MoSe2: monolayer MoSe2 with 1 F, 2 Mo, 1 O and 2 H added, structure 510c4e
functional: r2SCAN meta-GGA
net change in energy since the start: -5.28 eV

AlB₂Fe₂ [Cmmm, orthorhombic], (1 1 1) surface
functional: r2SCAN meta-GGA
remark: on (111), nearest to Fe
ΔE‡_diss(H₂*, r²SCAN): 0.08 eV
E_TS for H₂ dissociation in r2SCAN: -0.43 eV

MgRh3H4 [Pm-3m], (111) surface
functional: r2SCAN+rVV10
surface energy γ: 1.37 J/m^2

AlInAs₂ on −1%-strained Ga₃InAs₄ (cation first, with Si–Si pairs)
functional: VASP (LAK)
remark: positive if it keeps its carrier in the second material
valence band offset (VBO): 0.645 eV
ΔE_CB: 0.0865 eV